{"formula": "Li2Y2MgHfZr2N7", "sg": "R3m, #160", "xc": "r2SCAN", "ρ [g cm⁻³]": 6.33, "formation energy ΔEcp relative to the most competing phases [meV/atom]": 31, "cohesive energy [eV per atom]": 5.94, "density of states at the Fermi energy [per eV per atom]": 0.11}
{"formula": "K2Fe(SeO3)2", "sg": "R-3m, #166", "xc": "r2SCAN+U", "ρ [g cm⁻³]": 3.88, "formation energy ΔEcp relative to the most competing phases [meV/atom]": 12}